Calculated properties

Q: What does DFT (PBEsol) give for a neutral missing iron atom (V_Fe) in HfFe2Ge (Fm-3m, No. 225) (32-atom supercell) (remark: doubtful)?
A: The net μ_spin per cell is 0.213 Bohr magnetons and the highest spin moment of any atom is 0.055 Bohr magnetons.

Q: What does r2SCAN+D3(BJ)-ATM give for a silver-on-silicon substitution (Ag_Si) in Ba3SiO5 (I4/mcm, No. 140) (on 1 of 4 sublattice sites)?
A: The net μ_spin per cell is 1 Bohr magnetons and the highest spin moment of any atom is 0.241 Bohr magnetons.

Task: estimate the r2SCAN meta-GGA result for a neutral missing arsenic atom (V_As) (site 3 of 3) in Al6PAs5 (C222, No. 21) (48-atom supercell).
Answer: net μ_spin per cell 1 Bohr magnetons and highest spin moment of any atom 0.068 Bohr magnetons

Task: estimate the TASK result for P substituting for O (site 2 of 3) in CsLi2H3O3 (P21/m) (16.7% P).
Answer: net μ_spin per cell 1 Bohr magnetons and highest spin moment of any atom 0.397 Bohr magnetons

Q: What does vdW-DF-C09 give for a phosphorus-on-oxygen substitution (P_O) (3-fold site) in a sheet of PdSeO3 (on 1 of 18 sublattice sites)?
A: The net μ_spin per cell is 1 Bohr magnetons and the highest spin moment of any atom is 0.444 Bohr magnetons.

Task: estimate the AM05 result for a zirconium-on-gallium substitution (Zr_Ga) in chalcopyrite AgGaS2 (I-42d, No. 122) (Zr doping level: 25%) (remark: doubtful: the moment doesn't fit the electron count, so bands are partly filled on this k-mesh).
Answer: net μ_spin per cell 0.789 Bohr magnetons and highest spin moment of any atom 0.417 Bohr magnetons

Task: estimate the DFT (PBEsol) result for a neutral scandium-on-indium antisite (Sc_In) (site 1 of 2) in NaScIn2Cl6 (R3, No. 146) (30-atom supercell) (remark: doubtful: the cells may be in different spin or electronic states, so their differences needn't come from the stated change).
Answer: net μ_spin per cell 0.158 Bohr magnetons and highest spin moment of any atom 0.263 Bohr magnetons

Task: estimate the PBEsol+U+SOC result for an iron-on-tellurium substitution (Fe_Te) (6-fold site) in Te4O9 (R-3, No. 148) (on 1 of 8 sublattice sites) (remark: doubtful: the moment doesn't fit the electron count, so bands are partly filled on this k-mesh).
Answer: net μ_spin per cell 3.225 Bohr magnetons, highest spin moment of any atom 3.052 Bohr magnetons and maximum absolute m_orb over all atomic sites 0.010 Bohr magnetons

Task: estimate the r2SCAN+rVV10 result for a hafnium-on-vanadium substitution (Hf_V) (site 1 of 2) in CaZrV2O8 (I-4m2, No. 119) (on 1 of 6 sublattice sites).
Answer: net μ_spin per cell 1 Bohr magnetons and highest spin moment of any atom 0.113 Bohr magnetons

Q: What does MS0 give for a chlorine-on-oxygen substitution (Cl_O) (2-fold site) in NaBiHf2O6 (C2/m, No. 12) (on 1 of 18 sublattice sites)?
A: The net μ_spin per cell is 1.003 Bohr magnetons and the highest spin moment of any atom is 0.348 Bohr magnetons.

Task: estimate the vdW-DF2 result for a carbon-on-selenium substitution (C_Se) (3-fold site) in laitakarite (Bi4Se3) (on 1 of 12 sublattice sites) (remark: doubtful).
Answer: net μ_spin per cell 0.445 Bohr magnetons and highest spin moment of any atom 0.173 Bohr magnetons

Task: estimate the DFT (PBEsol) result for a sulfur-on-chlorine substitution (S_Cl) (site 1 of 2) in FrAuCl3 (I4/mmm, No. 139) (on 1 of 24 sublattice sites).
Answer: net μ_spin per cell 1 Bohr magnetons and highest spin moment of any atom 0.490 Bohr magnetons